Calculated properties

| formula | symmetry | system | functional | formation energy [eV] |
|---|---|---|---|---|
| MgZn5SSe5 | Cm, No. 8 | neutral Se-site vacancy (V_{Se}) (site 5 of 5), supercell size: 36 atoms, reference: pure elements | PBEsol | 3.6 |
| KCl | - | neutral K-site vacancy (V_{K}), 32-atom supercell, K-rich conditions | LDA | 5.7 |